Simulation summary

Formula; Symmetry; System; Method; Result
Si4TaV2Zr; #47; -; MACE-MPA-0 (machine-learned potential); lowest optical phonon at the zone centre (negative if imaginary) -125.6 cm⁻¹
HfO6PbSnTi; #216; external pressure of 9 GPa; PET-MAD-S 1.6 (machine-learned potential); volume 12.4 Å³/atom